Computed values

At the r²SCAN+rVV10 level, the reaction Si-O + HBr → Si-Br + H-O of one molecule with one Si-O bond in B- and P-doped silica glass with B:P:Si = 3:2:14 (simulated as Si28B6P4O75) (precursor state, intact molecule beside a representative 1.63 Å bond in a 141° Si–O–Si bridge, target Si bound to 4 O, departing O to 2 Si) (remark: the glass is a bond-switching model) shows a Si(attacked)–O(leaving) distance of 1.63 Å, a distance between the attacked Si and the Br of the molecule of 5.20 Å, a Br–H distance (Br from the molecule, H the transferred atom) of 1.44 Å and an O(leaving)–H(transferred) distance of 3.37 Å.
According to PBE0-D3(BJ)/SMD//B3LYP-D4, the reaction H2O2 + Zn(OH)(TeH)(H2O)2 → H2O + Zn(OH)(OTeH)(H2O)2 in aqueous solution (un-ionized molecules at 1 M in pure water, without explicit solvation) (remark: checked against only a few measurements) has a ΔG at 25 °C of -176.0 kJ mol⁻¹.
At the HSE06 on r²SCAN geometries level, an O atom (bonded to 2 In and 2 Zn at 1.94 to 2.24 Å) in amorphous In-Ga-Zn oxide (In:Ga:Zn = 2:1:3) (defect-free, quenched sample 4) (remark: such values missed their lab check; a learned potential made the glass) shows a ¹⁷O quadrupole coupling constant (C_Q) of 2.35 MHz.
According to PW6B95-D3(BJ)//ωB97X-D3(BJ), the gas-phase abstraction Al(CH3CH(CH3)O)(CH3)2 + CF3 → Al(CH3CH(CH3)O)(CH2)(CH3) + CHF3 (remark: the same calculation in ωB97M-V missed its lab check on activation energies) has an enthalpic barrier at 298 K from infinitely separated reactants along the doublet reaction path of 24.8 kJ mol⁻¹.
According to r²SCAN ΔSCF, the In_Zn–V_Se center in zinc-blende ZnSe (charge -1, atom: Se with 3 Zn at 2.44 to 2.45 Å and 1 In at 2.79 Å, 2.5 Å from the defect) (remark: such values missed their lab check, which had only other elements) has a Se 3d core-level binding energy shift from the defect-free crystal of -0.56 eV, an initial-state component of the selenium 3d XPS chemical shift, referenced to the defect-free host of -0.44 eV and a final-state contribution to the Se 3d core-level shift relative to the perfect crystal of -0.12 eV.
According to RPBE ΔSCF on r²SCAN+rVV10 geometries, a Si atom (bonded to N and 3 C) of intact adsorbed SiMe3(NMe2) on clean Pt(111) surface (coverage = 0.94/nm2) (remark: not checked against measurements) has a core-level Si 2p3/2 binding-energy shift (relative to Si bonded to N and 3 C in gaseous SiMe3(NMe2), after adding the adsorbate-free surface's work function) of 0.35 eV.
According to RPBE on rescaled r²SCAN geometries, a free-standing 0.83 nm diameter [2-1-10] nanowire of hexagonal tantalum disilicide in P6222 (longitudinal transport at 300 K, one 18-atom Ta6Si12 unit per period) (remark: not checked against measurements; partly reconstructed from the ideal cut) has a G_ball of 3.33 G₀, a ballistic Landauer conductance per cross-sectional area G/A of 0.466 ×10¹⁵ S/m², a Sharvin conductance per unit area relative to the bulk value of 1.26 and a ratio of electrical conductivity to that of the bulk for a common constant relaxation time of 1.38.
According to LAK on r²SCAN geometries, an In atom (bonded to 6 O; 3.60 Å from the defect) at an O vacancy holding two H (charge 0; as two H on metals; the missing O was bonded to 2 In and 2 Zn; nearest metals Zn at 2.0 Å, In at 2.1 Å, Zn at 2.5 Å, In at 2.7 Å and In at 3.4 Å) in amorphous oxide of In and Zn in the atomic ratio 1:1 (remark: such values missed their lab check, which had only other elements; a learned potential made the glass; the structure isn't a minimum in HSE06) has a ¹¹⁵In NQCC (C_Q) of 204 MHz.
According to HSE06, defect complex of an oxygen vacancy and an added hydrogen atom near the a-Al2O3/a-SiO2 heterointerface (z = 5.2 Å into amorphous Al2O3, with z = 0 at interface 1) (remark: one site in one model) has a net spin moment, q = 0 of 1 Bohr magnetons, a nearest-neighbor distance of the H atom, to Al, charge state 0 of 1.828 Å, an IAO partial charge on H (charge state 0) of -0.28 e and a Hirshfeld spin on the main spin-bearing atom, Al, q = 0 of 0.24 Bohr magnetons.
According to r²SCAN on r²SCAN+rVV10 geometries, 2H-MoS2 (space group P63/mmc) with Sb replacing 2.08% of the S atoms (7.7×10²⁰ cm⁻³) (ordered uncharged dopants in a bulk layered crystal, r2SCAN+rVV10-optimized lattice of the undoped material, spin-orbit effects ignored) (remark: the same calculation in HSE06 missed its lab check) has a hole optical effective mass along c from the rigid bands of the pristine host at equal carrier density of 1.07 m₀ and a rigid-band in-plane (⊥ c) optical effective mass of the undoped host at the same hole density of 0.781 m₀.
At the HSE06 on r²SCAN+rVV10 geometries level, (Zn, W) co-doped layered hexagonal AlN with 12.5% Zn and 4.17% W on the cation sites, layers held flat (zero stress, one Al40Zn6W2N48 special quasirandom structure (SQS)) (remark: not checked against measurements) shows a ΔE vs. wurtzite (B4) of 188.0 meV per formula unit.
According to harmonic transition-state theory on rev-vdW-DF2, the reaction Si3H8* + F* -> SiH3SiH2SiH2* + HF* on silicon-terminated ZrSi2(021) (axis order c < a < b) (remark: this method missed its lab check on barriers; an adsorbed state has a lower form, perhaps behind a barrier; a pose with a barely broken bond is lower; the path may rise further; a lower path, on which other bonds change too, may exist; only an estimate, as no saddle converged) has a log10(k_f/s⁻¹) at 200 °C, per site at unit coverages of 3.2, a log10(k_f/s⁻¹) at 300 °C, per site at unit coverages of 4.9 and a log10(k_f/s⁻¹) at 400 °C, per site at unit coverages of 6.2.
At the r²SCAN+rVV10 level, a gain peak (mostly the O-H stretch of hydrogen-bonded OH bonded to In and Zn) in the infrared difference spectrum (after less before, reacting groups only, field normal to the surface, 20 cm-1 line width) of the step O-H* + O-AlMe2* → (O)2AlMe* + CH4 (earlier: AlMe3 monomer binds at O-H and loses Me as CH4) on amorphous InGaZnO4 surface model (OH coverage = 6.9 nm⁻²) (simulation cell of 1.2 nm²) (remark: not checked against measurements; one small patch, and a learned potential made the glass; noisy force constants; the product may have lower forms) shows a gain in integrated IR intensity per cell, taken as that of one line of matching height of 8.5 km/mol.
At the HSE06-D3//r²SCAN+rVV10 level, N2H4 on a fluorinated bixbyite Y2O3(111) slab with 3.1 F in bridging sites per nm² (0.52 intact molecules per nm²) (remark: not checked against measurements) shows an adsorption energy, negative when adsorption is favourable of -1.42 eV.
At the ωB97X-D3(BJ) level, the gas-phase reaction BBrI2 + HI → BI3 + HBr shows a ΔS_rxn at 298 K and 1 bar of -9.7 J/(mol K) and a ΔZPVE from reactants to products of 1.0 kJ mol⁻¹.
According to r2SCAN, interstitial Sn in Si-rich a-SiN:H (13 at.% H) (charge state 0, averaged over the lowest-energy site in each cell) (remark: the glass is a bond-switching model) has a total magnetic moment of 0.0 Bohr magnetons.
At the HSE06 level, Fe on Ge's site in rutile GeO2 in P42/mnm (in its lowest form at each charge) (remark: not checked against measurements) shows a defect relaxation volume for q = 0 of -1.7 Å3.
At the rev-vdW-DF2 on r²SCAN+rVV10 geometries level, the reaction Si-H + HCl → Si-Cl + H2 of one molecule with one Si-H bond in amorphous hydrogenated silicon with 10 at.% hydrogen content (simulated as H12Si108) (cleaving one typical 1.5 Å bond, attacked Si center with r_Si–H = 1.50 Å and r_Si–Si = 2.38/2.39/2.41 Å, leaving H coordinated by 1 Si) (remark: barely checked against measurements; a learned potential made the glass; probably about 0.2 eV too low, to judge by coupled cluster on molecules) shows a transition-state energy above the molecule's lowest state beside the bond of 0.25 eV.
At the RPBE//rev-vdW-DF2 level, NH3 adsorbed on Ir(111) with a precoverage of 1.9 CH2CHCH2 nm⁻² (A = 1.03 nm²) (remark: the same calculation in rev-vdW-DF2 missed its lab check on clean surfaces) shows a surface binding energy of the adsorbate, E_b (negative if bound) of -0.40 eV and an adsorption energy relative to that on the clean surface (positive = destabilized) of 0.34 eV.
According to r²SCAN+rVV10, one H2O molecule in Y2Si2O7 glass (lowest-energy interstitial site of one cell, centre 2.37 Å from the nearest pristine host atom, shortest contact with the host H···O 1.75 Å, static configuration) (remark: a learned potential made the glass; for the intact gas, which may also react with the glass) has a largest harmonic wavenumber of the guest species with the host immobilized of 3600 cm-1, a 2nd highest harmonic frequency from the guest-only partial Hessian of 3280 cm-1, an ω_harm of the guest (3rd highest mode, fixed host) of 1630 cm-1, a 4th highest harmonic eigenfrequency of the guest with the glass immobilised of 810 cm-1, a 5th highest harmonic eigenfrequency of the guest with the glass immobilised of 690 cm-1 and a 6th highest harmonic eigenfrequency of the guest with the glass immobilised of 550 cm-1.
According to r²SCAN on HSE06 geometries, Ca on Hf's site next to F on O's site in monoclinic HfO2 in P21/c (charge 0, spin 1/2, on the O site with 3 Hf at a mean 2.08 Å, about C1 symmetry) (remark: this charge is never the stable one) has a N↑ − N↓ summed over all Ca atoms of 0.01 electrons, a N↑ − N↓ summed over all F atoms of 0.00 electrons, a N↑ − N↓ summed over all Hf atoms of -0.02 electrons and a N↑ − N↓ summed over all O atoms of 1.01 electrons.
At the TASK level, a Si vacancy near the interface of nitrided SiO2 on Si(110) (8.4 Å into the Si from interface 1, at a site bonded to 4 Si) (remark: one site in one model; one charge is only metastable; the same calculation in HSE06 missed its lab check) shows a Fermi energy relative to the Si VBM at which charge states +2 and +1 are equally stable of -0.37 eV and a Fermi energy relative to the Si VBM at which charge states +1 and 0 are equally stable of -0.15 eV.
At the optB88-vdW//rev-vdW-DF2 level, the reaction Ru(C6H6)(tmm)* → Ru(cyclo[CCHCHCHCHCH])(tmm)* + H* on Ru(0001) precovered with 10.1 H per nm² (1.59 nm² cell, tmm: trimethylenemethane) (remark: the same calculation in rev-vdW-DF2 missed its lab check on clean surfaces' barriers; the barrier may be too high, as the path starts above the reactants' lowest state; the search may have missed a lower arrangement of the layer) shows a forward barrier E_a,fwd, referenced to the adsorbed reactant of 0.70 eV and a difference in gas-referenced transition-state energy between the covered and clean surfaces (covered − clean) of 0.18 eV.
At the PBEsol + defect scattering theory level, the B_i–V_Mo center in tetragonal molybdenum disilicide in I4/mmm (in a hole beside the vacant site) (remark: not checked against measurements; only the initial slope, as a whole at.% may add far less) shows a Δρ_0,avg/c in the dilute limit of 382 μΩ cm per at.%.
At the r²SCAN+rVV10 level, a surface Zr atom (bonded to 7 O; 1.6 Å below the adsorbate-free surface's top heavy atom) beside intact adsorbed acetone on hydroxylated m-ZrO2(-111) at a bridging OH coverage of 4.5 nm⁻² (coverage = 0.75/nm2) (remark: a bond of the surface opens) shows a shortest Zr–O bond length of 2.04 Å and a longest Zr–O bond of 2.37 Å.
At the DD-PBE0 level, O interstitial in amorphous Ga-Zn-O (Ga:Zn = 1:1) (site adopting a peroxide structure at charge 0, where one O sits 1.92 and 1.93 Å from two Ga and the other 2.04 and 2.13 Å from two Zn, electron chemical potential at the CBM, energies relative to ½O2) (remark: a learned potential made the glass; not checked against measurements, and a related check on crystals missed; a single hole may be bound too weakly; one site in one model; may include the glass's own relaxation; a lower form of another sort isn't counted) shows a defect formation energy E^f[X^q] for q = -1 of -0.28 eV.
According to HSE06, a missing oxygen atom with 2 added hydrogen atoms near the GaN(0001)/Al2O3 interface (4.8 Å from the Ga-face GaN (0001) interface (interface 1) into the amorphous Al2O3) (remark: one site in one model; a lower state of another sort isn't counted; a lower structure may be missing; not checked against measurements) has an E_pass (vs. H2 molecules, E_F at GaN midgap, exothermic if negative) of -1.46 eV.
According to rev-vdW-DF2, Ru(CO)5/RuAl(100) (Al termination, CO precoverage 6.2 nm⁻²) (A = 1.61 nm²) (remark: this method missed its lab check on clean surfaces) has a surface binding energy of the adsorbate, E_b (negative if bound) of -2.20 eV and an adsorption energy relative to that on the clean surface (positive = destabilized) of -0.02 eV.
At the r2SCAN level, the Σ5 (310)[001] symmetric tilt grain boundary in CsCl-type NiAl (tensile loading along the GB normal, 0 K, lateral cell constrained, 112 sites, minimum in-plane width 5.7 Å, GBs 13 Å apart, E_cut = 450 eV, strain referred to the clean bicrystal length) shows a most-stretched Ni–Ni bond length at peak stress of 3.12 Å, a radius of the biggest void at the stress peak, to the nearest nucleus of 2.3 Å and a maximum lateral displacement between neighbouring atoms at peak stress of 0.3 Å.
According to RPBE//rev-vdW-DF2, the reaction Co(CO)2* → Co(CO)* + CO* on Al/Co-terminated CoAl(110) precovered with 6.6 CO per nm² (0.91 nm² cell) (remark: this method puts whole depositions too far uphill; the program warned about an electronic state; the layer rearranges into a higher form than its reference, and a lower one may exist) has a reaction energy with each species adsorbed separately of -0.07 eV.
At the HSE06 on r²SCAN geometries level, an O atom (bonded to 2 In and 1 Zn; 2.78 Å from the defect) at an O vacancy (charge 0; the missing O was bonded to 2 In and 1 Zn; nearest metals Zn at 1.6 Å, In at 1.7 Å, In at 1.8 Å, In at 3.3 Å and Zn at 3.6 Å) in amorphous oxide of In and Zn in the atomic ratio 1:2 (remark: such values missed their lab check; a learned potential made the glass) shows a ¹⁷O quadrupole coupling constant (C_Q) of 5.79 MHz.
At the HSE06 on r²SCAN geometries level, an H atom (neighbours Zn at 1.63 Å (which has 3 O), Zn at 1.90 Å (3 O); nearest O at 2.60 and 2.67 Å) at an O vacancy holding one H (charge -1; as H on metal; the missing O was bonded to 1 Ga and 3 Zn; nearest metals Zn at 1.8 Å, Zn at 1.9 Å, Ga at 2.3 Å, Zn at 2.4 Å and Zn at 3.3 Å) in amorphous oxide of Ga and Zn in the atomic ratio 1:2 (remark: such values missed their lab check, which had only other elements; a learned potential made the glass; metals trap two of the electrons, and in HSE06 such forms are almost never as stable as charge +1; includes a lasting rearrangement of the glass) shows a C_Q(²H) of 0.063 MHz and an electric field gradient asymmetry parameter of 0.25.